Simulation summary

* GaAlAs$_{2}$ (I$\bar{4}$2d), in the unit cell of GaAlP$_{2}$: vdW-DF3-opt1 calculated VBM–CBM gap 1.22 eV
* MgLa$_{2}$HfO$_{6}$ (C2/m): DFT (PBEsol) softest optical mode frequency at q = 0 (negative if unstable) 70.57 cm⁻¹, direction-averaged optical dielectric constant 4.775, long-wavelength refractive index n$_{∞}$ averaged over polarisation directions 2.185
* HfZr$_{2}$GeO$_{8}$ (Cmm2): hybrid DFT (HSE06) calculated VBM–CBM gap 4.09 eV
* Cd$_{2}$Zn$_{3}$S$_{2}$Te$_{3}$ (R3m), +2.4% isotropic strain within the (0001) plane: N12 strain energy per atom 7.724 meV atom⁻¹, mean in-plane stress (negative in compression) 2.091 GPa